TASK gives a Si dangling bond (backed by three Si, a centre of the Pb family) with N in place of the Si near the interface of SiO₂ on strained Si₀.₇₅Ge₀.₂₅(110), lattice-matched in-plane to Si (1.0 angstroms inside the Si₀.₇₅Ge₀.₂₅ from interface 1) (remark: one site in one model; one charge is only metastable; the same calculation in HSE06 missed its lab check) a (0/-2) charge transition level above the VBM of Si₀.₇₅Ge₀.₂₅ of 1.41 eV.